Simulation summary

Q: What does HSE06 give for ordered W₀.₂₅Mo₀.₇₅S₂ (#25)?
A: The calculated minimum vertical band gap is 2.038 eV.

Task: estimate the PBE result for rhodochrosite (MnCO₃) (#167) (remark: not the ground state).
Answer: maximum site-projected spin moment 4.584 Bohr magnetons
Measurements on MnCO3 (R-3c) find an ordered moment of 5 μB (calcite, for Mn).

Task: estimate the LDA result for ordered InSe₀.₇₅S₀.₂₅ (#156).
Answer: electron effective mass m* 0.07 m_e

Task: estimate the PBEsol result for ZrCrN₂ (#123).
Answer: electronic density of states near the Fermi level (within about 0.2 eV) 0.354 states/eV per atom, mean Fermi speed 5.783 10⁵ m/s, spin polarisation near the Fermi level 16.94 % and maximum site-projected spin moment 2.674 Bohr magnetons

Task: estimate the PET-OMAD-S (machine-learned potential) result for CuGaSe2 (P-4m2).
Answer: total energy with respect to the I-42d-ordered phase 8.183 meV per atom

Q: What does PBEsol give for NiO (#136) (on the lattice of ZnO)?
A: The magnetization M is 0.95 μ_B/atom.

Q: What does revPBE give for SnSi2 (P-3m1)?
A: The electronic density of states near the Fermi level (within about 0.2 eV) is 0.282 states/eV per atom.

Task: estimate the r2SCAN result for a free-standing 2D crystal of Ga₃Se₂S (remark: doubtful).
Answer: electron affinity 3.51 eV